Computed values

compound; case; theory; E_def,surf [eV]; ΔE_def of the adsorbate [eV]; adsorbate-surface interaction energy relative to the deformed fragments [eV]; dispersion component of the adsorption energy from the nonlocal correlation functional [eV]; ZPE change on adsorption [eV]; top harmonic vibrational wavenumber of the adsorbate [1/cm]
GaI3/α-cristobalite SiO2(101), single-silanol density 4.9 nm⁻²; adsorbed as the whole molecule, 0.61 per square nanometre; r2SCAN+rVV10; 0.39; 0.22; -1.77; -0.35; 0.02; 276